| crystal | space group | case | theory | computed smallest direct gap [eV] |
|---|---|---|---|---|
| W2MoO9 | P-3m1 | +2.4% biaxial strain in the (11-20) plane, other dimensions held | HSE06@PBE | 2.153 |
| Y2Sc3Al2InN8 | Pmm2 | - | HSE06+D3(BJ)-ATM | 1.738 |
| AlB5As6 | P-62m | - | PBE+D3 | 0.531 |
| LaYAl2O6 | R32 | - | MS2 | 4.989 |